* 15R-ZnS, initial symmetry R3m, configuration 2: WC (remark: doubtful: it includes the strain energy of another functional's geometry) relative energy E_rel vs. the R3m (form 1) polymorph -0.37 meV per atom